Computed values

Ca2HgWO6 (P2_1/c, #14) by HSE06 → theoretical minimum direct band gap 3.34 eV
α-plumbous fluoride (Pnma, #62) by PBE0 → theoretical minimum direct band gap 6.59 eV, ρ 8.20 g/cc [experimental value: density 8.24 g/cm³ (α, orthorhombic); PbF2 (cubic, Fm-3m): band gap 5.0 eV]
strontium thioindate (R-3m, #166) by HSE06 → theoretical minimum direct band gap 1.37 eV, ρ 3.77 g/cc, decomposition energy ΔE_d (compound minus competing phases) 106 meV atom⁻¹
LaSeBr (R-3m, #166) by HSEsol → theoretical minimum direct band gap 3.70 eV, ρ 4.90 g/cc, decomposition energy ΔE_d (compound minus competing phases) 90 meV atom⁻¹